DFT results

crystal; space group; method; shear modulus [GPa]; Young's modulus [GPa]; Poisson ratio; density [g/cm³]; hydrostatic bulk modulus [GPa]; universal anisotropy index
Ba2PdH2S10O34; P-1; r2SCAN; 11.5; 30.3; 0.32; 3.05; 24.7; 3.2
La3Cu2Zn3; Cmcm; r2SCAN; 16.2; 44.1; 0.36; 6.90; 51.4; 0.63
CaNiSn2; Cmcm; r2SCAN; 32.5; 83.5; 0.28; 6.43; 61.2; 0.75
Fe2(NH3)10OCl4·8NH3; P-1; r2SCAN+U+rVV10; 5.8; 15.4; 0.33; 1.35; 14.4; 0.68